Calculated properties

When germanium diffusing through the Si⁰-Si³⁺-O linkage in model H of the SiO2/Si(110) interface (entry 38, with Si-Si distance 2.33 Å and Si-O-Si bond angle 137°) is calculated with PET-MAD (a learned potential), the ΔEf referenced to the same atom in the Si crystal is 2.84 eV and the ΔE of the hop is 1.49 eV.
When O/W(1 ML)/Pt/Au(111) is calculated with PET-MAD (a learned potential), the O adsorption energy at 1/4 ML coverage is -5.76 eV, the ΔE_ads(O, 1/4 → 1/2 ML) is -5.85 eV, the energy of adsorption of additional oxygen from 1/2 up to 1 monolayer coverage is -4.94 eV and the wavenumber of the perpendicular mode of adsorbed O at 1/4 ML is 490 cm^-1.
When O/Tc(1 ML)/Pt/Pd(111) is calculated with the mean of r2SCAN and BEEF-vdW, the O adsorption energy at 1/4 ML coverage is -3.83 eV, the ΔE_ads(O, 1/4 → 1/2 ML) is -3.39 eV, the energy of adsorption of additional oxygen from 1/2 up to 1 monolayer coverage is -3.03 eV, the Δφ(θ = 1/4 ML) is -0.04 eV, the wavenumber of the perpendicular mode of adsorbed O at 1/4 ML is 469 cm^-1 and the ΔE for exchanging the top two layers in the presence of oxygen is 0.92 eV per atom.
We ran PET-MAD (a learned potential) on oxygen on a monolayer of Al on Cu(111) (remark: a layer is far from its own lattice) and found that its O adsorption energy at 1/4 ML coverage is -4.85 eV, its ΔE_ads(O, 1/4 → 1/2 ML) is -4.82 eV, its energy of adsorption of additional oxygen from 1/2 up to 1 monolayer coverage is -4.79 eV and its wavenumber of the perpendicular mode of adsorbed O at 1/4 ML is 512 cm^-1.
When the F diffusion jump along Si³⁺-O-Si³⁺ bridge 13 in SiO2/Si(110) interface model D (∠Si-O-Si = 137°) is calculated with HSE06, the ΔEf referenced to the same atom in the Si crystal is -2.17 eV, the ΔE of the hop is 0.278 eV and the hopping barrier is 2.98 eV.
We ran PET-MAD (a learned potential) on O2 on a Re monolayer on Ru(0001) under -4.25% strain with 3/4 ML of preadsorbed O and found that its Ea for O2 dissociation is 0.00 eV and its dissociative ΔE_ads of O2 is -6.50 eV.
When carbon diffusion via the Si¹⁺-O-Si⁴⁺ pathway in Si(110)/SiO2 interface model A (across path 8, ∠Si-O-Si = 135°) at a strain of -0.1% is calculated with PET-MAD (a learned potential), the ΔE of the hop is 2.04 eV and the hopping barrier is 2.11 eV.
When In for Ge in plane 1 (site 3, with 2 Ni and 3 Ge as neighbours) at a contact of amorphous Ni0.50Ge0.50 on Ge, sample 4 is calculated with PET-MAD (a learned potential, unrelaxed), the energy of segregation from the bulk is -0.155 eV.
We ran LDA (CP2K, unrelaxed, basis: double-ζ polarised) on the Σ3(112) GB of Mo with O_i at site 1 and S_Mo at the loose site (3× cell) and found that its RA is 0.9901 fΩ m².
When Sn in a void of the film (site 2, with 2 Ti and 6 Si as neighbours) at a contact of amorphous Ti0.33Si0.67 on Si, sample 3 is calculated with a tunnelling model on HSE06 + SOC, the log10 of the specific contact resistivity in Ω·cm² is -9.00.
We ran PET-MAD (a learned potential) on Si hopping along C(for Si³⁺)-O-C(for Si⁴⁺) at a Si(001)/SiO2 interface, model A (across 28: Si-O-Si 167°) and found that its ΔE of the hop is -3.37 eV and its hopping barrier is 0.27 eV.
We ran PET-MAD (a learned potential) on oxygen on Ni(111) and found that its O adsorption energy at 1/4 ML coverage is -3.59 eV, its ΔE_ads(O, 1/4 → 1/2 ML) is -2.61 eV, its energy of adsorption of additional oxygen from 1/2 up to 1 monolayer coverage is -0.82 eV and its wavenumber of the perpendicular mode of adsorbed O at 1/4 ML is 543 cm^-1.
When the Mo Σ13(510) grain boundary is calculated with r2SCAN (our DFT code, on a learned potential's structure), the RA is 0.5671 fΩ m².
When B hopping along Si⁰-Si³⁺-O at a rough Si(001)/SiO2 interface (entry 19: Si-Si 2.35 Å, Si-O-Si 140°) is calculated with PET-MAD (a learned potential), the ΔE of the hop is 0.729 eV and the hopping barrier is 2.00 eV.
When silicon contacted by amorphous Ti0.50Si0.50 (sample 14) with P in place of Si at site 4 of plane 3 (4 neighboring Si atoms) is calculated with r²SCAN, the dopant-induced volume change is 1.59 Å^3, the energy change remaining after removal of the dopant is 0.00031 eV and the size of the volume change retained after the dopant is taken out is 0.0080 Å^3.
When O on Ti(0001) is calculated with r2SCAN (VASP, four layers), the O adsorption energy at 1/4 ML coverage is -6.36 eV, the ΔE_ads(O, 1/4 → 1/2 ML) is -6.05 eV, the energy of adsorption of additional oxygen from 1/2 up to 1 monolayer coverage is -5.22 eV, the Δφ(θ = 1/4 ML) is -0.28 eV and the wavenumber of the perpendicular mode of adsorbed O at 1/4 ML is 471 cm^-1.
We ran PET-MAD (a learned potential) on a Σ7(123) grain boundary in Mo with S in hole 2 and found that its segregation energy per defect is -2.56 eV and its grain boundary excess volume is 0.700 Å.
We ran PET-MAD (a learned potential) on O adsorbed on monolayer Mg on Pt(111) under +8.2% strain and found that its O adsorption energy at 1/4 ML coverage is -5.30 eV, its ΔE_ads(O, 1/4 → 1/2 ML) is -4.96 eV, its energy of adsorption of additional oxygen from 1/2 up to 1 monolayer coverage is -3.73 eV and its wavenumber of the perpendicular mode of adsorbed O at 1/4 ML is 399 cm^-1.
We ran PET-MAD (a learned potential) on the Si(110)/SiO2 interface (model A, +5.0% strain) with Pb hopping along the O–Si⁴⁺–O segment around site 8 (Si–O–Si bond angles: 129°, 153°) and found that its ΔEf referenced to the same atom in the Si crystal is 1.86 eV and its ΔE of the hop is -0.918 eV.
When the Mo Σ17(530) GB with interstitial C at site 1 is calculated with r2SCAN (CP2K, on a learned potential's structure), the RA is 0.7652 fΩ m².
We ran the mean of r2SCAN and BEEF-vdW on chemisorbed O on 1 ML Rh/Pt(111) after dosing 300 L of O2 at 600 K and found that its differential adsorption energy of atomic oxygen at the coverage reached is -1.60 eV and its average oxygen chemisorption energy is -2.01 eV.
When the second variant of the (20-23) grain boundary in ruthenium with one oxygen atom in each of interstices 1, 2 and 3 is calculated with r²SCAN, the segregation energy per defect is -2.28 eV, the grain boundary energy is -1.69 J/m2, the grain boundary excess volume is 0.988 Å and the RA is 1.058 fΩ m².
We ran PET-MAD (a learned potential) on a (11-24) grain boundary in Ru with its roomy atom taken out and its tight atom taken out and found that its segregation energy per defect is -1.65 eV, its grain boundary energy is 2.30 J/m2 and its grain boundary excess volume is 0.353 Å.
We ran PET-MAD (a learned potential) on C hopping along Si⁰-Ge(for Si³⁺)-NH(for O) at a Si(110)/SiO2 interface, model D (entry 28: Si-Si 2.34 Å, Si-O-Si 139°) and found that its ΔEf referenced to the same atom in the Si crystal is 1.35 eV and its ΔE of the hop is 1.74 eV.
We ran ωB97M-V (PySCF, def2-TZVPD, basis: jun-cc-pV(Q+d)Z, spin orbit: True) on H3Sn–PH2 bond insertion by AlF and found that its E_bind of the complex is 12.19 kJ mol⁻¹, its ΔE‡_ins is 85.54 kJ mol⁻¹ and its ΔE_rxn is -86.73 kJ mol⁻¹.
When a Ru (11-21) grain boundary with O at interstitial site 1 and C at interstitial site 3 is calculated with r2SCAN (our DFT code, relaxing), the segregation energy per defect is -0.344 eV, the grain boundary excess volume is 0.732 Å and the RA is 0.8168 fΩ m².
We ran LDA (CP2K, on a learned potential's structure) on a Σ3 twist (110) grain boundary in W with F in hole 1 and P for its roomy atom and found that its RA is 2.257 fΩ m².
When H3Si–SnH3 bond insertion by SiH(OH) is calculated with OrbMol (a learned potential, on PBE0 structures), the ΔE‡_ins is 31.93 kJ mol⁻¹, the ΔE_rxn is -154.43 kJ mol⁻¹ and the singlet–triplet gap of the inserting species is 178.46 kJ mol⁻¹.
We ran PET-MAD (a learned potential) on the tin jump along Si(IV)-O-Si(IV) in amorphous SiO2 model A (across bridge 5, Si-O-Si bond angle of 125°) and found that its ΔE of the hop is 0.224 eV and its hopping barrier is 0.595 eV.
We ran r2SCAN (VASP, on a learned potential's structure, coarse mesh) on a Σ11(113) grain boundary in Mo with B in hole 1 and found that its segregation energy per defect is -3.54 eV and its grain boundary energy is 0.408 J/m2.
When P hopping along Ge(for Si³⁺)-O-Si⁴⁺ at a Si(001)/SiO2 interface, model B (across 2: Si-O-Si 125°) at -1.2% strain is calculated with PET-MAD (a learned potential), the ΔEf referenced to the same atom in the Si crystal is 3.63 eV and the ΔE of the hop is 0.692 eV.
We ran a tunnelling model on r2SCAN (VASP, unrelaxed) on S for Si in the film (site 1, with 4 Ti and 3 Si as neighbours) at a contact of amorphous Ti0.50Si0.50 on Si, wide sample 8 and found that its log10 of the specific contact resistivity in Ω·cm² is -9.20.